1. BaCuSn (P-6m2, no. 187): r²SCAN volume 30.2 Å³ per atom
2. Zr5Zn (P4/mmm, no. 123): MS-PBEl volume 21.7 Å³ per atom
3. Au3NbSe4 (P-43m, no. 215): GGA-PBEsol volume 26.9 Å³ per atom
4. HfNb2TiN2 (Pm, no. 6): HSE volume 13.4 Å³ per atom